Simulation summary

| Formula | Space group | Functional | Result |
|---|---|---|---|
| monoclinic Mg1 O6 Sr2 W1 | C2/m, No. 12 | DFT-r2SCAN | average volume per atom 12 A^3/atom |
| monoclinic Ir1 Ni4 Sn1 | C2/m, No. 12 | DFT-r2SCAN | density of states at the Fermi energy including spin-orbit interaction 0.87 per eV per atom |
| monoclinic Cl6 K1 Tl2 Y1 | P2_1/c, No. 14 | r2SCAN shifted to the HSE06 gap + spin-orbit coupling | n(589 nm) nearly ⊥ ab 1.88; index of refraction at 10° to the a-axis for a wavelength of 589 nm 1.89; refractive index for 589 nm light polarised parallel to the b-axis 1.90 |
| Fr2KInF6 | Fm-3m | r2SCAN shifted to the HSE06 gap | optical absorption edge at 10 μm⁻¹ (direct transitions only) 8.29 eV; direct absorption coefficient at 589 nm 0.00 per μm; theoretical maximum power conversion efficiency of a 0.5 μm thick solar cell from direct absorption 0.0 % |
| BaZnSi | P-6m2 | DFT-r2SCAN | density of states at the Fermi level 0.26 per eV per atom |
| tetragonal Bi1 Hf1 Pd6 | P4/mmm, No. 123 | DFT-r2SCAN | N_5d(EF) of Hf in states/(eV·Hf atom) 0.38; N_4d(EF) of Pd in states/(eV·Pd atom) 0.20; N_6s(EF) of Bi in states/(eV·Bi atom) 0.021; N_6p(EF) of Bi in states/(eV·Bi atom) 0.92 |
| YRuGe | I4/mmm | DFT-r2SCAN | avg. Bader vol. (Y) 16.3 Å3; avg. Bader vol. (Ru) 18.3 Å3; avg. Bader vol. (Ge) 24.8 Å3 |
| tetragonal Nb1 O6 Sr2 Zr1 | P4/mmm, No. 123 | DFT-r2SCAN | logarithmic derivative of the magnetic moment with respect to volume 1.21; bulk modulus 175 GPa |
| trigonal Cl9 Pb2 Rb3 Sn1 | P-3m1, No. 164 | r2SCAN+rVV10 shifted to the HSE06 gap | real part of the refractive index at 589 nm with the electric field perpendicular to c 2.24; nc(589 nm) 2.20 |
| hexagonal Ho1 In1 Ir1 | P-62m, No. 189 | DFT-r2SCAN | resistivity × MFP, worst axis 30.0 ×10⁻¹⁶ Ω m² |
| monoclinic Cd1 Cl5 In1 Mn1 | C2/c, No. 15 | r2SCAN+U+rVV10 | heat of formation -1.3 eV per atom |
| tetragonal Ga1 In4 Y5 | P4/mmm, No. 123 | DFT-r2SCAN | bandwidth of hyperbolic dispersion 0.00 eV; average interband contribution to Im(ε) in the 800–2500 nm range 33 |
| rhombohedral Ag1 Ba3 Bi1 O6 | R-3c, No. 167 | DFT-r2SCAN | zz component of the Bi electric-field-gradient tensor in its principal axis system 2.42 ×10²¹ V/m²; EFG asymmetry parameter η at the Bi site 0.00; Bi quadrupolar coupling constant CQ (absolute value) 24.6 MHz; highest nuclear quadrupole resonance frequency of bismuth 4.11 MHz; zz component of the O electric-field-gradient tensor in its principal axis system 7.95 ×10²¹ V/m²; EFG asymmetry parameter η at the O site 0.37 |
| rhombohedral Fe1 O24 P6 Ta3 | R3, No. 146 | r2SCAN+U | energy above the convex hull 0.0 meV atom⁻¹; density 4.05 g cm⁻³; SOC-corrected formation energy -2.707 eV per atom |
| monoclinic Ac1 Bi1 Rb2 Se4 | P2/m, No. 10 | r2SCAN+rVV10 | energy above the convex hull 11 meV atom⁻¹; cohesive energy per atom 3.85 eV per atom; density 5.67 g cm⁻³; SOC-corrected formation energy -1.454 eV per atom |
| tetragonal Li2 Na1 S4 U1 | I-4m2, No. 119 | DFT-r2SCAN | uranium 6d occupation number per atom 2.7; uranium 5f occupation number per atom 2.9; barycentre of the filled part of the U 5f band referenced to the valence band edge Ev -0.83 eV; sulfur 3p occupation number per atom 4.7; barycentre of the filled part of the S 3p band referenced to the valence band edge Ev -1.85 eV |
| tetragonal Co1 In3 Ti12 | P4/mmm, No. 123 | DFT-r2SCAN | indium 5p occupation number per atom 2.9; In 5p-band center vs. EF (occupied states) -2.45 eV |
| Fr2PtF6 | P-3m1 | r2SCAN + spin-orbit coupling | band gap Eg including spin-orbit coupling (r2SCAN) 3.02 eV |
| MgTa2N4 | Cmcm | DFT-r2SCAN | incompressibility 218 GPa |
| triclinic Cl8 Pb1 Tc1 Tl2 | P-1, No. 2 | DFT-HSE06 | calculated direct band gap 2.32 eV |
| monoclinic Ga2 In5 Sn5 | C2/m, No. 12 | DFT-r2SCAN | average QTAIM charge of In 0.13 e; average QTAIM charge of Ga -0.11 e; average QTAIM charge of Sn -0.09 e |
| orthorhombic Mn3 Pd2 Pt3 | Cmmm, No. 65 | DFT-r2SCAN | average QTAIM charge of Mn 0.96 e; average QTAIM charge of Pd -0.39 e; average QTAIM charge of Pt -0.70 e |
| monoclinic Li5 O5 U1 | C2/m, No. 12 | r2SCAN+U | electron effective mass mn* (density of states) 8.9 mₑ; effective density of states in the conduction band at room temperature 6.7e+20 per cm³; separation between the lowest conduction band and the next one of the same spin 0.01 eV; m*_DOS,h 31 mₑ; effective density of states for holes at room temperature 4.3e+21 per cm³; energy separation to the next valence band of the same spin 1.29 eV |
| tetragonal Be1 Ge2 O7 Sr2 | P-42_1m, No. 113 | r2SCAN shifted to the HSE06 gap | real part of the refractive index at 589 nm with the electric field perpendicular to c 1.72; nc(589 nm) 1.77 |